Simulation summary

At the HSE06 level, a Ti_Hf center in hafnium carbide Hf2C in Fd-3m (sublattice concentration 1/32) shows a calculated electronic gap between occupied and empty levels of 0.158 eV.

At the PBEsol level, the Mo-Ni compound MoNi3 in Pm-3n shows a calculated electronic gap between occupied and empty levels of 0.000 eV.

According to N12, the Zr-Au-Al compound Zr3Au2Al in Fd-3m has a calculated electronic gap between occupied and empty levels of 0.000 eV.

At the HSE06 level, a Ni_Li center in lithium calcium antimonide LiCaSb in Pnma (sublattice concentration 1/8) shows a calculated electronic gap between occupied and empty levels of 0.869 eV and a maximum spin magnetic moment on a single atom of 0.936 Bohr magnetons.

At the optB86b-vdW level, Cd2Hg2SSe3 in Pm shows a calculated electronic gap between occupied and empty levels of 0.016 eV.

According to DD-RSH-CAM, a Na_Ge center in Gd2GeO5 in P21/c (sublattice concentration 1/4) has a calculated electronic gap between occupied and empty levels of 4.362 eV, a net spin magnetization integrated over the cell of 55 Bohr magnetons and a maximum spin magnetic moment on a single atom of 6.987 Bohr magnetons.

At the SOGGA level, a V_Ba⁰ center in barium calcium chromium oxide Ba2CaCr2O6 in I4/mmm (44-atom host supercell) shows a calculated electronic gap between occupied and empty levels of 0.000 eV.

According to DD-PBE0, Hf substituting for Ta in NaBa3TaO6 in R-3c (1 in 4) has a calculated electronic gap between occupied and empty levels of 0.000 eV, a net spin magnetization integrated over the cell of 1 Bohr magnetons and a maximum spin magnetic moment on a single atom of 0.113 Bohr magnetons.

At the DD-RSH-CAM level, a V_Mg⁰ center in magnesium cadmium selenide MgCd3Se4 in P3m1 (32-atom host supercell) shows a calculated electronic gap between occupied and empty levels of 1.065 eV, a net spin magnetization integrated over the cell of 2 Bohr magnetons and a maximum spin magnetic moment on a single atom of 0.415 Bohr magnetons.

At the r2SCAN+D3(BJ) level, a P_i⁰ center in In3N2P in Cc (36-atom host supercell) shows a calculated electronic gap between occupied and empty levels of 0.000 eV.

According to HSE06, Bi substituting for Te (next to 4 Hg) in Hg3ZnSeTe3 in R3m (1 in 12) has a calculated electronic gap between occupied and empty levels of 0.000 eV.

According to r²SCAN, a Re_In center in orthorhombic InS in Pnnm (sublattice concentration 1/16) (remark: doubtful) has a calculated electronic gap between occupied and empty levels of 0.000 eV.

At the HSE12 level, Ca3C3Cl2 in Cmcm shows a calculated electronic gap between occupied and empty levels of 2.287 eV.

At the LDA level, a Sn_In center in indium aluminum antimonide In2AlSb3 in Cm (sublattice concentration 1/10) shows a calculated electronic gap between occupied and empty levels of 0.000 eV.

At the HSE06 level, a V_Si⁰ center (site 4 of 6) in tin silicide SnSi3 in P1 (32-atom host supercell) shows a calculated electronic gap between occupied and empty levels of 0.000 eV.

At the HSE06+D3(BJ) level, a Br_Te center (site 4 of 4) in In5Ga3Te4Se4 in Pm (sublattice concentration 1/8) shows a calculated electronic gap between occupied and empty levels of 0.000 eV.